Simulation summary

Calculations on S substituting for Br in K4OBr2 [I4/mmm] (1 in 10) with DFT (PBEsol) yield a total spin moment per cell of 1 Bohr magnetons and a largest local spin magnetic moment μ_spin of 0.198 Bohr magnetons. With r2SCAN+D3(BJ)-ATM, we obtain for a neutral Tl vacancy in monoclinic RbTlS5 [Cm] (28 atoms per supercell, pure elements as reference) a defect formation energy of 1.68 eV. Calculations on the (10-10) surface of Hf6Sn2Ge [P-62m] (13.1 Å film) with hybrid DFT (HSE06) yield a calculated E_gap of 0.00 eV. With r2SCAN+rVV10, we obtain for SnGeSe3 [P21/c] a mean nearest-neighbor distance dNN(Se) of 2.366 Å. Calculations on orthorhombic Y2GaSi2 [Immm] with HISS yield a density of states N(E) averaged over approximately EF ± 0.2 eV of 0.385 states/eV per atom. Calculations on a 2D sheet of orthorhombic ZrSnSe4 [Pmn2_1] (3 monolayers) with rVV10 yield a density of states N(E) averaged over approximately EF ± 0.2 eV of 0.324 states/eV per atom. Calculations on a Cr atom occupying a Mn lattice site in triclinic MnWO4 [P-1] (site fraction 1/6) with PBEsol+DMFT yield a long-time d-shell moment in the paramagnet (maximum over sites) of 4.721 Bohr magnetons and a max. instantaneous d moment of 4.752 Bohr magnetons. Calculations on a (101)-oriented tetragonal Rh5Zn surface [P4/mmm] (10.5 Å thick layer) with EV93 yield a workfunction of 4.00 eV.